Simulation summary

orthorhombic Ag3RhPt5 in Fmm2, orthorhombic / LDA (VWN) (remark: doubtful: it includes the strain energy of another functional's geometry) / ΔH_mix relative to Rh4Pt5 (I4/mmm) and Ag4Pt5 (I4/mmm): 51.62 meV/atom
rhombohedral AgCu8Se6 in R-3, rhombohedral, Te dopant on a Se site, 1 in every 12 substituted / vdW-DF2 / density of states within about 0.4 eV of the Fermi energy: 0.536 states/eV per atom
Cu3Au-type MnPt3, Al dopant on a Mn site, 1 in every 8 substituted / LDA / density of states within about 0.4 eV of the Fermi energy: 0.787 states/eV per atom / spin polarization near E_F: 36.81 % / total spin moment per cell: 28.56 Bohr magnetons / max. atomic spin moment m_s: 3.633 Bohr magnetons
InGa2AlAs4 in Pmm2, neutral Ga vacancy (site 1 of 2), 32-atom cell, from the pure elements / SevenNet-0+D3(BJ) (machine-learned potential) / formation energy: 1.92 eV
monoclinic K2HOBr(010) surface in P21/m, monoclinic, 4.2 Å thick film / GGA-PBEsol / surface energy: 0.24 J/m²
orthorhombic Ce3Pt4Ge2Si2 in Immm, orthorhombic / GGA-PBEsol / lattice parameter a: 3.990 Å / b: 4.195 Å / c-axis length: 25.06 Å / mass density: 11.10 g/cm3 / avg. NN distance r_NN: 2.601 Å / mean interatomic distance between cerium and its 12 nearest neighbouring atoms: 3.161 Å
monoclinic InAl2Sb3(100) surface in C2, monoclinic, 6.7 Å thick film / HSE / avg. NN distance r_NN: 2.689 Å / height difference between the highest and lowest nuclei in the film: 4.883 Å / min. internuclear distance: 2.637 Å
trigonal Ta2NbSiC4 in P3m1, trigonal, Ge dopant on a C site (next to 1 Nb and 3 Ta), 1 in every 16 substituted / GGA-PBEsol / density of states within about 0.4 eV of the Fermi energy: 0.351 states/eV per atom
hexagonal silver(I) iodide (AgI) in P63mc, hexagonal / rVV10 / calculated widest DOS gap near the Fermi level E_F: 1.192 eV / calculated highest occupied to lowest unoccupied eigenvalue gap: 1.192 eV [experiment: AgI (cubic): band gap = 2.8 eV]
tetragonal VFe4Pt5 in P4/mmm, tetragonal / HISS / total magnetic moment per atom: 1.40 μB per atom
hcp erbium metal(10-10) surface, 6.1 Å thick film / GGA-PBEsol / avg. NN distance r_NN: 3.424 Å / height difference between the highest and lowest nuclei in the film: 4.167 Å / min. internuclear distance: 3.379 Å
trigonal arsenic selenide (As2Se3) in P-3m1, trigonal, sheet, 2-layer-thick film / HISS / calculated minimum direct energy gap: 1.369 eV / directional harmonic mean hole mass ⟨1/m_h*⟩⁻¹: 0.319 m0 [experiment: bulk As2Se3 (phase not stated): smallest direct gap = 2.2 eV (single crystal, optical absorption and photoconduction)]